Simulation summary

| compound | space group | case | theory | remark | defect formation enthalpy ΔH_f [eV] |
|---|---|---|---|---|---|
| Rh5IrMo2 | Amm2 | neutral rhodium vacancy defect (site 3 of 3), 32-atom host supercell, chemical potentials taken from the elemental phases | PBEsol | - | 2.65 |
| Sc10As3Se3 | P-62m | neutral Se vacancy, 32-atom cell, from the pure elements | HSE06 | doubtful: it includes the strain energy of another functional's geometry | 4.47 |
| Ga4Al3N5P2 | Cm | neutral N vacancy (site 5 of 5), 28-atom cell, from the pure elements | PBEsol | - | 3.05 |
| Zr2GaN | P63/mmc | neutral Ga vacancy, 32-atom cell, from the pure elements | mBEEF | doubtful: it includes the strain energy of another functional's geometry | 2.65 |
| Y6As2PTe3 | P-1 | neutral phosphorus interstitial, 36-atom host supercell, chemical potentials taken from the elemental phases | HSE06 | doubtful: it includes the strain energy of another functional's geometry | 1.45 |
| Nb3ZrC4 | R-3m | neutral zirconium vacancy defect, 32-atom host supercell, chemical potentials taken from the elemental phases | r2SCAN | - | 6.41 |
| CdGa2SiO6 | P-3m1 | neutral O vacancy (next to 3 Si), 40-atom cell, from the pure elements | HSE06 | doubtful: it includes the strain energy of another functional's geometry | 6.22 |
| CuPt4Ca2Ge3 | P-4m2 | neutral calcium vacancy defect, 30-atom host supercell, chemical potentials taken from the elemental phases | r2SCAN | - | 3.56 |
| CrZr10Sb4As | C2 | neutral zirconium vacancy defect (6-fold site), 32-atom host supercell, chemical potentials taken from the elemental phases | MACE-MPA-0 (machine-learned potential) | - | 0.99 |
| Al4Ga4N5As3 | Cm | neutral gallium vacancy defect (next to 2 N), 32-atom host supercell, chemical potentials taken from the elemental phases | r2SCAN+SOC | - | 0.91 |
| ZrBa2S2Te2 | I4/mmm | neutral tellurium interstitial, 35-atom host supercell, chemical potentials taken from the elemental phases | HSE06 | - | 1.45 |
| Ca3Li4Si2N6 | C2/m | neutral antisite silicon on the lithium sublattice, 30-atom host supercell, chemical potentials taken from the elemental phases | PBEsol | - | 3.43 |